WC predicts that monoclinic PbTaSi2C2Ge2 (P2) (remark: doubtful: the average over energy may be far from the value at the Fermi level itself, and can even change the other way) has a density of states within about 0.4 eV of the Fermi energy of 0.337 states/eV per atom.

DFT (r2SCAN) predicts that a neutral Ni-on-Mn antisite in MnNi2In (Fm-3m) (32-atom cell) has a density of states within about 0.4 eV of the Fermi energy of 0.601 states/eV per atom, a degree of spin polarisation around E_F of -42.56 %, a total spin moment per cell of 35.77 Bohr magnetons and a largest atomic spin magnetic moment of 3.944 Bohr magnetons.

revPBE predicts that hexagonal SnGe3 (P63mc) has a density of states within about 0.4 eV of the Fermi energy of 0.073 states/eV per atom.

DFT (LDA) predicts that neutral interstitial O (O_i) in hexagonal ZrN (P63/mmc) (calculated in a cell of 36 atoms) has a density of states within about 0.4 eV of the Fermi energy of 0.267 states/eV per atom.

DFT-PBE predicts that C15 HfCo2 has a density of states within about 0.4 eV of the Fermi energy of 1.282 states/eV per atom, a degree of spin polarisation around E_F of -33.20 % and a largest atomic spin magnetic moment of 0.677 Bohr magnetons.

rev-vdW-DF2 predicts that Fe replacing vanadium (Fe_V) in monoclinic HfVTe4 (P2/m) (1 out of 4) has a density of states within about 0.4 eV of the Fermi energy of 0.627 states/eV per atom, a degree of spin polarisation around E_F of 17.01 %, a total spin moment per cell of 5.504 Bohr magnetons and a largest atomic spin magnetic moment of 1.514 Bohr magnetons.

DFT-PBE predicts that Ta (Im-3m) has a density of states within about 0.4 eV of the Fermi energy of 1.242 states/eV per atom.

AM05 gives Be4NiSi (F-43m) (remark: doubtful) a density of states within about 0.4 eV of the Fermi energy of 0.256 states/eV per atom.